Calculated properties

Within PBEsol, orthorhombic Ag3Sn (Pmmn) (D0a with b < c < a, tensile loading in the [001] direction, remaining five stress components at zero) is found to have a true stress in tension at 1% strain of 0.69 GPa, a true stress in tension at 2.5% strain of 1.70 GPa, a true stress in tension at 5% strain of 3.04 GPa, a true stress in tension at 7.5% strain of 3.90 GPa, a true stress in tension at 10% strain of 4.70 GPa and a true stress in tension at 11.2% strain of 5.05 GPa. Within r2SCAN, a periodically ordered alloy containing 1 Nb_Ti per 8 Ti lattice sites in TiN (Fm-3m) (neutral Ti7NbN8 cell of symmetry Fm-3m, in tension along [100], other stresses relaxed) is found to have a true stress in tension at 13.6% strain of 33.9 GPa, a true stress in tension at 15% strain of 33.7 GPa and a true stress in tension at 17.5% strain of 32.7 GPa. orthorhombic ZrSi2 (Cmcm) (C49 structure, axes c < a < b, in tension along [001], other stresses relaxed) was studied in r2SCAN (remark: past the first instability in r2SCAN), where its true stress in tension at 25% strain equals 28.4 GPa and its true stress in tension at 27.5% strain equals 28.0 GPa. Within PBEsol, hexagonal WC (P-6m2) (WC-type phase, uniaxially strained normal to (11-20), no Poisson relaxation) is found to have a true stress in tension at 36% strain of 76.3 GPa. Within PBEsol, cubic PtAl2 (Fm-3m) (fluorite type, uniaxial deformation normal to (110), transverse strains held at zero) (remark: past the first instability in r2SCAN) is found to have a true stress in tension at 18% strain of 24.0 GPa, a true stress in tension at 21% strain of 24.9 GPa, a true stress in tension at 22.4% strain of 24.9 GPa, a true stress in tension at 24% strain of 24.9 GPa and a true stress in tension at 27% strain of 24.2 GPa. Within RPBE, hexagonal BN (P6_3mc) (wurtzite, uniaxial tension along [2-1-10], all other stress components relaxed) is found to have a true stress in tension at 1% strain of 8.48 GPa, a true stress in tension at 2.5% strain of 20.2 GPa, a true stress in tension at 5% strain of 37.3 GPa, a true stress in tension at 7.5% strain of 51.4 GPa, a true stress in tension at 10% strain of 62.8 GPa and a true stress in tension at 12.5% strain of 71.7 GPa. Within r2SCAN, cubic Ru (Fm-3m) (strained along the (111) plane normal, no lateral cell relaxation) (remark: run without spin, though a magnetic state lies lower at the highest stress; past the first instability in r2SCAN) is found to have a true stress in tension at 24% strain of 53.1 GPa. CdS (P63mc) (wurtzite structure, in tension along [0001], other stresses relaxed) was studied in r2SCAN, where its true stress in tension at 1% strain equals 0.64 GPa, its true stress in tension at 2.5% strain equals 1.68 GPa, its true stress in tension at 5% strain equals 3.50 GPa, its true stress in tension at 7.5% strain equals 5.37 GPa, its true stress in tension at 10% strain equals 7.22 GPa and its true stress in tension at 12.5% strain equals 8.94 GPa. An ordered alloy with Si on 1 of 16 Ge sites in Ge (Fd-3m) (neutral Ge15Si cell of symmetry R3m, in tension along [111], other stresses relaxed) was studied in r2SCAN, where its true stress in tension at 15% strain equals 14.6 GPa, its true stress in tension at 17.5% strain equals 15.0 GPa and its true stress in tension at 20% strain equals 14.7 GPa. Within RPBE, hexagonal V2AlC (P6_3/mmc) (MAX structure, stretched along [0001] with every other stress component held at zero) is found to have a true stress in tension at 1% strain of 2.63 GPa, a true stress in tension at 2.5% strain of 6.42 GPa, a true stress in tension at 5% strain of 12.4 GPa, a true stress in tension at 7.5% strain of 17.7 GPa, a true stress in tension at 10% strain of 22.2 GPa and a true stress in tension at 12.5% strain of 25.6 GPa. Within RPBE, Mo3Si (Pm-3n) (Cr3Si-type structure, in tension along [100], other stresses relaxed) (remark: past the first instability in r2SCAN) is found to have a true stress in tension at 20% strain of 34.4 GPa, a true stress in tension at 22.5% strain of 35.2 GPa, a true stress in tension at 25% strain of 35.7 GPa, a true stress in tension at 27.5% strain of 36.0 GPa, a true stress in tension at 30% strain of 36.1 GPa and a true stress in tension at 32.5% strain of 36.2 GPa. Within PBEsol, a periodically ordered alloy containing 1 Ni_W per 16 W lattice sites in W (Im-3m) (uncharged W15Ni ordered cell, symmetry Pm-3m, pulled along [100] under uniaxial stress) is found to have a true stress in tension at 13.8% strain of 23.4 GPa and a true stress in tension at 15% strain of 22.7 GPa. Within r2SCAN, trigonal Pd2Al3 (P-3m1) (Ni2Al3-type (D5₁₃), [10-10] uniaxial-stress tension) is found to have a true stress in tension at 15% strain of 15.0 GPa, a true stress in tension at 17.5% strain of 15.4 GPa, a true stress in tension at 20% strain of 15.6 GPa, a true stress in tension at 22.5% strain of 15.5 GPa and a true stress in tension at 25% strain of 15.2 GPa. Within RPBE, cubic BAs (F-43m) (strained along the (111) plane normal, no lateral cell relaxation) is found to have a true stress in tension at 15% strain of 24.4 GPa, a true stress in tension at 16.5% strain of 23.8 GPa and a true stress in tension at 18% strain of 21.7 GPa. A periodically ordered alloy containing 1 Se_Cu per 16 Cu lattice sites in Cu (Fm-3m) (neutral Im-3m Cu15Se cell, [110] uniaxial tensile loading, all other stresses relaxed to zero) was studied in PBEsol, where its true stress in tension at 1% strain equals 1.24 GPa, its true stress in tension at 2.5% strain equals 2.61 GPa, its true stress in tension at 5% strain equals 4.04 GPa, its true stress in tension at 6.2% strain equals 4.41 GPa, its true stress in tension at 7.5% strain equals 4.54 GPa and its true stress in tension at 8.8% strain equals 4.51 GPa. Within r2SCAN, cubic NbC (Fm-3m) ([100] tensile deformation with full transverse and shear relaxation) is found to have a true stress in tension at 1% strain of 6.06 GPa, a true stress in tension at 2.5% strain of 13.9 GPa and a true stress in tension at 5% strain of 23.8 GPa. Be (P63/mmc) (in tension along [2-1-10], other stresses relaxed) was studied in r2SCAN, where its true stress in tension at 13.8% strain equals 21.7 GPa and its true stress in tension at 14.4% strain equals 21.5 GPa. tetragonal SiO2 (P4_12_12) (tetragonal α-cristobalite, [100] tension, other five stress components relaxed) was studied in r2SCAN, where its true stress in tension at 38.8% strain equals 45.0 GPa, its true stress in tension at 39.4% strain equals 42.4 GPa, its true stress in tension at 40% strain equals 39.7 GPa, its true stress in tension at 40.6% strain equals 37.2 GPa, its true stress in tension at 41.2% strain equals 34.4 GPa and its true stress in tension at 42.5% strain equals 29.1 GPa. Within RPBE, TiSi2 (Cmcm) (C49 structure, axes a < c < b, in tension along [010], other stresses relaxed) is found to have a true stress in tension at 15% strain of 16.0 GPa, a true stress in tension at 17.5% strain of 17.6 GPa, a true stress in tension at 20% strain of 19.0 GPa, a true stress in tension at 22.5% strain of 20.0 GPa, a true stress in tension at 23.6% strain of 20.0 GPa and a true stress in tension at 25% strain of 19.9 GPa. Within PBEsol, a periodically ordered alloy containing 1 Cu_Mo per 16 Mo lattice sites in Mo (Im-3m) (uncharged Mo15Cu ordered cell, symmetry Pm-3m, pulled along [100] under uniaxial stress) is found to have a true stress in tension at 1% strain of 3.22 GPa, a true stress in tension at 2.5% strain of 7.68 GPa, a true stress in tension at 5% strain of 14.3 GPa, a true stress in tension at 7.5% strain of 19.5 GPa, a true stress in tension at 10% strain of 22.9 GPa and a true stress in tension at 11.2% strain of 23.7 GPa. hexagonal Co (P6_3/mmc) (strained along the (0001) plane normal, no lateral cell relaxation) was studied in PBEsol (remark: past the first instability in PBEsol), where its true stress in tension at 12% strain equals 34.3 GPa, its true stress in tension at 15% strain equals 37.8 GPa, its true stress in tension at 18% strain equals 40.1 GPa, its true stress in tension at 21% strain equals 41.3 GPa, its true stress in tension at 24% strain equals 41.6 GPa and its true stress in tension at 27% strain equals 41.2 GPa. Within PBEsol, cubic CoAl (Pm-3m) ([221] tensile deformation with full transverse and shear relaxation) is found to have a true stress in tension at 1% strain of 3.28 GPa, a true stress in tension at 2.5% strain of 7.84 GPa, a true stress in tension at 5% strain of 14.3 GPa, a true stress in tension at 7.5% strain of 19.5 GPa, a true stress in tension at 10% strain of 23.5 GPa and a true stress in tension at 12.5% strain of 26.5 GPa. Within r2SCAN, Ni3Al (Pm-3m) (L12 structure, in tension along [100], other stresses relaxed) (remark: past the first instability in PBEsol) is found to have a true stress in tension at 27.5% strain of 35.7 GPa, a true stress in tension at 30% strain of 36.2 GPa, a true stress in tension at 32.5% strain of 36.1 GPa and a true stress in tension at 35% strain of 35.4 GPa. Within PBEsol, a periodically ordered alloy containing 1 Ge_Ga per 8 Ga lattice sites in GaN (P6_3mc) (hexagonal wurtzite, P3m1-symmetric Ga7GeN8 cell with no net charge, stretched along [0001], free of lateral and shear stress) is found to have a true stress in tension at 1% strain of 2.64 GPa, a true stress in tension at 2.5% strain of 6.75 GPa, a true stress in tension at 5% strain of 13.3 GPa, a true stress in tension at 7.5% strain of 19.1 GPa, a true stress in tension at 10% strain of 23.7 GPa and a true stress in tension at 12.5% strain of 26.5 GPa. orthorhombic PdSi (Pnma) (MnP structure with b < a < c, under uniaxial tensile stress in the [001] direction) was studied in RPBE, where its true stress in tension at 1% strain equals 1.06 GPa, its true stress in tension at 2.5% strain equals 2.33 GPa, its true stress in tension at 5% strain equals 4.75 GPa, its true stress in tension at 7.5% strain equals 6.94 GPa, its true stress in tension at 10% strain equals 8.59 GPa and its true stress in tension at 12.5% strain equals 9.65 GPa. Within PBEsol, GeTe (R3m) (polar rhombohedral structure, in tension along [2-1-13], other stresses relaxed) is found to have a true stress in tension at 1% strain of 0.51 GPa, a true stress in tension at 2.5% strain of 1.17 GPa, a true stress in tension at 5% strain of 2.03 GPa, a true stress in tension at 7.5% strain of 2.63 GPa, a true stress in tension at 10% strain of 2.99 GPa and a true stress in tension at 12.5% strain of 3.18 GPa. Within PBEsol, RuSi (Pm-3m) (in uniaxial strain normal to (110), lateral lattice held) (remark: past the first instability in r2SCAN) is found to have a true stress in tension at 27% strain of 37.7 GPa and a true stress in tension at 30% strain of 36.5 GPa. Within PBEsol, cubic Ni (Fm-3m) ([100] tensile deformation with full transverse and shear relaxation) (remark: past the first instability in PBEsol) is found to have a true stress in tension at 15% strain of 27.1 GPa, a true stress in tension at 17.5% strain of 30.1 GPa, a true stress in tension at 20% strain of 32.6 GPa, a true stress in tension at 22.5% strain of 35.0 GPa, a true stress in tension at 25% strain of 37.1 GPa and a true stress in tension at 27.5% strain of 38.7 GPa. Within r2SCAN, an ordered alloy with Sn on 1 of 8 In sites in InP (F-43m) (neutral In7SnP8 cell of symmetry F-43m, in tension along [111], other stresses relaxed) is found to have a true stress in tension at 15% strain of 10.8 GPa, a true stress in tension at 17.5% strain of 11.3 GPa, a true stress in tension at 18.8% strain of 11.2 GPa and a true stress in tension at 20% strain of 10.8 GPa. ZnO (P63mc) (wurtzite structure, under a constant hydrostatic tension of 2 GPa, in tension along [2-1-10], other stresses relaxed, stress and strain counted from the hydrostatic state) was studied in PBEsol, where its true stress in tension at 15% strain equals 15.7 GPa, its true stress in tension at 17.5% strain equals 17.3 GPa, its true stress in tension at 20% strain equals 17.6 GPa, its true stress in tension at 20.6% strain equals 17.5 GPa and its true stress in tension at 21.2% strain equals 15.1 GPa. Within PBEsol, orthorhombic Cu3Sn (Pmmn) (D0a with b < c < a, tensile loading in the [001] direction, remaining five stress components at zero) is found to have a true stress in tension at 1% strain of 0.79 GPa, a true stress in tension at 2.5% strain of 1.76 GPa, a true stress in tension at 5% strain of 3.44 GPa, a true stress in tension at 7.5% strain of 4.91 GPa, a true stress in tension at 10% strain of 5.73 GPa and a true stress in tension at 12.5% strain of 6.22 GPa. ZrN (Fm-3m) (in tension along [110], other stresses relaxed) was studied in PBEsol, where its true stress in tension at 15% strain equals 39.2 GPa, its true stress in tension at 17.5% strain equals 42.6 GPa and its true stress in tension at 20% strain equals 45.1 GPa.